First-principles data

Task: estimate the DFT (r2SCAN) result for trigonal AlAs2Ga (space group P-3m1).
Answer: volume 18.7 Å³ per atom

Task: estimate the DFT-PBEsol result for P substituting for O (4-fold site) in orthorhombic LaTiO3 (space group Pnma) (1 in 24).
Answer: density of states within about 0.4 eV of the Fermi level 0.420 states/eV per atom

Q: What does DFT-PBEsol give for monoclinic Ga2N2Nb3Ta3 (space group Cm)?
A: The longitudinal speed of sound in a polycrystal is 5.655 km/s, the transverse speed of sound in a polycrystal is 3.003 km/s and the elastic Debye temperature is 413.0 K.

Task: estimate the TM result for a neutral In-on-Mg antisite (site 3 of 5) in Mg12In3Ga (space group P4/mmm) (32-atom cell).
Answer: density of states within about 0.4 eV of the Fermi level 0.399 states/eV per atom

Task: estimate the r2SCAN+D4 result for a nanosheet of monoclinic AlPS4 (space group C2/m) (3 ML).
Answer: mean electron effective mass 0.46 electron masses

Q: What does PET-MAD-S 1.6 (machine-learned potential) give for orthorhombic AuIn5Pd6 (space group Immm)?
A: The shear modulus (Hill average) is 24.94 GPa, the Young's modulus (Hill average) is 69.99 GPa, the Poisson's ratio (Hill average) is 0.403, the longitudinal speed of sound in a polycrystal is 3.689 km/s, the transverse speed of sound in a polycrystal is 1.484 km/s and the elastic Debye temperature is 193.8 K.

Task: estimate the vdW-DF2 result for a neutral O-site vacancy in tetragonal AlHO4Sr3 (space group I4/mcm) (pure-element reservoirs, 36-atom supercell) (remark: doubtful: it includes the strain energy of another functional's geometry).
Answer: formation energy 6.83 eV

Q: What does DFT-PBEsol give for orthorhombic CoCu2Zr (space group Fmmm)?
A: The elastic Debye temperature is 352.0 K.